DFT (r2SCAN) gives a (01-12) slab of trigonal CaSb<sub>2</sub>Zr (space group P-3m1) a surface energy γ of 0.7 J/m². DFT (r2SCAN) gives CoNi9 (space group Cmcm) a bulk modulus B<sub>0</sub> of 216 GPa. hybrid DFT (HSE06) predicts that Lu3As5O12 (space group R3) has a magnetic moment per atom of 0.0 Bohr magnetons per atom. DFT (r2SCAN) predicts that monoclinic S<sub>24</sub>Ta<sub>3</sub>V<sub>10</sub> (space group Cm) (remark: the magnetic order is undecided) has a maximum on-site magnetic moment of 1.74 μB and a μ_0M_s of 0.05 T. DFT (r2SCAN) predicts that a (10-11) slab of hexagonal N<sub>2</sub>STi<sub>3</sub> (space group P6<sub>3</sub>/mmc) has a surface energy γ of 1.5 J/m². RPBE gives a (100) slab of tetragonal Nb<sub>2</sub>O<sub>3</sub>Ti (space group P4/mmm) (slab: large) an E<sub>ads</sub>(H) from RPBE of -0.39 eV. r2SCAN+rVV10 gives a (100) slab of monoclinic GeLaSe<sub>3</sub> (space group P2<sub>1</sub>/c) a surface energy γ of 0.3 J/m². r2SCANh gives monoclinic O<sub>21</sub>PbTa<sub>3</sub>Y<sub>8</sub> (space group C2) a calculated E<sub>g</sub> (with SOC) of 1.81 eV, a density of 6.78 g/cm³ and an E<sub>hull</sub> (compound itself excluded from the hull) of 17 meV/atom.